rhombohedral Y3FeCo8 [No. 166] by DFT-r2SCAN → volume dependence of the magnetic moment, ∂ln m/∂ln V 0.87, bulk modulus (K) 123 GPa
RbMn2Ti2O7 [Imm2] by r²SCAN+U → Rb 4p orbital occupancy per atom 6.0, occupied Rb 4p band center relative to the Fermi level -10.72 eV, Mn 3d orbital occupancy per atom 5.0, occupied Mn 3d band center relative to the Fermi level -4.33 eV, Ti 3d orbital occupancy per atom 2.0, occupied Ti 3d band center relative to the Fermi level -5.05 eV
cubic Cs2KUBr6 [No. 225] by DFT-HSE06 → computed band gap 2.68 eV
tetragonal TlCu2AlTe4 [No. 121] by r²SCAN+rVV10 → closest Cu–Te contact distance 2.57 angstrom, closest Al–Te contact distance 2.63 angstrom, closest Tl–Te contact distance 2.88 angstrom
cubic HfTiNiRh [No. 216] by DFT-r2SCAN → closest Hf–Ni contact distance 2.72 angstrom, closest Hf–Rh contact distance 2.72 angstrom, closest Ti–Ni contact distance 2.72 angstrom
tetragonal La2NiPt3P4 [No. 115] by DFT-r2SCAN → average atomic basin volume of lanthanum from Bader analysis 19.8 Å³, average atomic basin volume of nickel from Bader analysis 13.1 Å³, average atomic basin volume of platinum from Bader analysis 19.6 Å³, average atomic basin volume of phosphorus from Bader analysis 15.9 Å³
Ta2WCr [P4/mmm] by DFT-r2SCAN → absorptive part of the interband relative permittivity at 0.5 eV 68, absorptive part of the interband relative permittivity at 0.75 eV 38, absorptive part of the interband relative permittivity at 1 eV 32, absorptive part of the interband relative permittivity at 1.25 eV 25, absorptive part of the interband relative permittivity at 1.5 eV 18, absorptive part of the interband relative permittivity at 2 eV 18
Sc3NiZn8 [R3m] by DFT-r2SCAN → N(EF) 0.50 per eV per atom